Calculated properties

PdTa$_{2}$S$_{5}$Se, freestanding sheet, uniaxial strain of +3% parallel to the shortest primitive vector; DFT-PBEsol; in-plane lateral strain: -0.414 %
W$_{2}$MoS$_{5}$Se, freestanding sheet, uniaxial strain of -1% parallel to the shortest primitive vector; DFT-PBEsol; in-plane lateral strain: 0.215 %
tantalum molybdenum sulfide TaMoS$_{4}$, freestanding sheet, uniaxial ΔL/L$_{0}$ = +1% along the in-plane direction orthogonal to a shortest lattice vector; DFT-PBEsol; in-plane lateral strain: -0.253 %
Ga$_{4}$N$_{3}$Cl$_{3}$, freestanding sheet, uniaxial strain of -1% parallel to the shortest primitive vector; DFT (LDA); in-plane lateral strain: 0.397 %
SnHgTeSe, freestanding sheet, uniaxial ΔL/L$_{0}$ = -1.5% along the in-plane direction orthogonal to a shortest lattice vector; DFT-PBE; in-plane lateral strain: 0.810 %
Mo$_{2}$S$_{3}$Se, freestanding sheet, uniaxial strain of -0.75% parallel to the shortest primitive vector; DFT (r2SCAN); in-plane lateral strain: 0.191 %
TiBr$_{3}$ (titanium(III) bromide), freestanding sheet, uniaxial strain of +1.5% parallel to the shortest primitive vector; DFT-PBEsol; in-plane lateral strain: -0.262 %
BiSbTe3, sheet, +0.75% uniaxial strain in its plane, at right angles to a shortest lattice vector; DFT-PBEsol; in-plane lateral strain: -0.185 %